Calculated properties

r²SCAN+rVV10 run on triclinic C14H30N8O4Pt (space group #2) finished: volume = 8 Å³/atom
r²SCAN+rVV10 run on orthorhombic Bi5La4Sr (space group #71) finished: volume = 37 Å³/atom
r²SCAN+U+rVV10 run on rhombohedral Br8CoLi3Na3 (space group #166) finished: volume = 24 Å³/atom
DFT (r2SCAN) run on hexagonal Cu4LaPd (space group #187) finished: volume = 16 Å³/atom
r²SCAN+rVV10 run on monoclinic C10H14Cl2N4O7P2 (space group #15) finished: volume = 10 Å³/atom
DFT (r2SCAN) run on Ti3Pd3Ge2Si (space group P-62m) finished: volume = 15 Å³/atom
DFT (r2SCAN) run on monoclinic LaN4PaSr2 (space group #10) finished: volume = 18 Å³/atom
DFT (r2SCAN) run on tetragonal CFe2MgRu (space group #123) finished: volume = 12 Å³/atom
DFT (r2SCAN) run on tetragonal Ni4Rh4Zn (space group #139) finished: volume = 13 Å³/atom
r²SCAN+rVV10 run on orthorhombic BaNpSe3 (space group #62) finished: volume = 30 Å³/atom
DFT (r2SCAN) run on rhombohedral Ir4Sc3Zn (space group #166) finished: volume = 16 Å³/atom
r²SCAN+rVV10 run on monoclinic PuTe6Tl3Y2 (space group #12) finished: volume = 35 Å³/atom
r²SCAN+U run on rhombohedral FeO6TiTl2 (space group #146) finished: volume = 12 Å³/atom
r²SCAN+rVV10 run on triclinic C8H22CeCl3O3 (space group #2) finished: volume = 10 Å³/atom
DFT (r2SCAN) run on rhombohedral Ba3KO6Rh (space group #167) finished: volume = 17 Å³/atom
DFT (r2SCAN) run on tetragonal Nb2Tc3Zr (space group #123) finished: volume = 17 Å³/atom